Simulation summary

When Rh8SbTe2 (Immm) is calculated with r²SCAN, the reflectivity at 450 nm is 60 %, the reflectivity at 550 nm is 65 %, the reflectivity at 633 nm is 65 % and the reflectivity at 650 nm is 65 %.
We ran r²SCAN on La₂PdAl (P4/mmm, No. 123) and found that its real part of the dielectric function at 633 nm is -7.0 and its imaginary part of the relative permittivity at 633 nm is 24.
When K₂TbDySe₄ (P2/m, No. 10) is calculated with HSE06 (remark: 4f levels left out), the calculated electronic band gap is 2.69 eV.
We ran HSE06 on SmMn₇O₁₂ (Im3̄, No. 204) (remark: 4f levels left out) and found that its calculated electronic band gap is 0.00 eV.
When PuIr₃B₂ (P6/mmm, No. 191) is calculated with r²SCAN, the size of the spin moment per plutonium atom with spin-orbit interaction included is 4.72 μB.
When CaZr4N6 (Cmcm) is calculated with r²SCAN, the conduction-band density-of-states effective mass is 0.92 m₀, the effective DOS Nc (T = 300 K) is 2.2e+19 cm^-3, the energy separation between the two lowest conduction bands is 0.00 eV, the hole mass is 1.3 m₀, the density-of-states mass md* for holes is 2.2 m₀ and the effective density of states for holes at room temperature is 8.1e+19 cm^-3.
When La3NiIr2Sn3 (P-62m) is calculated with r²SCAN, the N(EF) including spin-orbit coupling is 0.44 per eV per atom.
When PdGaRhO₆ (P4₂nm, No. 102) is calculated with r²SCAN shifted to the HSE06 gap, the long-wavelength index of refraction is 3.58, the high-frequency dielectric constant is 12.8, the refractive index at 589 nm is 2.95, the birefringence Δn at long wavelengths is 0.299, the birefringence Δn at 589 nm is 0.204 and the direct-transition absorption onset at α = 1 × 10⁴ cm⁻¹ is 1.34 eV.
We ran r²SCAN on NH₄BPO₄F (P2₁3, No. 198) and found that its mean net atomic charge of N from Bader analysis is -1.14 e, its mean net atomic charge of H from Bader analysis is 0.51 e, its mean net atomic charge of B from Bader analysis is 2.48 e, its mean net atomic charge of P from Bader analysis is 3.89 e, its mean net atomic charge of O from Bader analysis is -1.60 e and its mean net atomic charge of F from Bader analysis is -0.87 e.
We ran r²SCAN+U on MgFeTi(PO4)3 (R3c) and found that its conduction-band density-of-states effective mass is 15 m₀, its effective DOS Nc (T = 300 K) is 1.4e+21 cm^-3, its spacing of the two lowest conduction bands in the spin channel of the CBM is 0.07 eV, its hole mass is 2.7 m₀, its density-of-states mass md* for holes is 3.3 m₀ and its effective density of states for holes at room temperature is 1.5e+20 cm^-3.
We ran r²SCAN+rVV10 on Rb3CePu2Se6 (C2/m) and found that its electron effective mass is 18.00 m₀.
We ran r²SCAN on Ca₃BCNCl₂ (Pnma, No. 62) and found that its conduction-band density-of-states effective mass is 0.74 m₀, its effective DOS Nc (T = 300 K) is 1.6e+19 cm^-3, its energy separation between the two lowest conduction bands is 0.30 eV, its hole mass is 2.3 m₀, its density-of-states mass md* for holes is 2.8 m₀ and its effective density of states for holes at room temperature is 1.2e+20 cm^-3.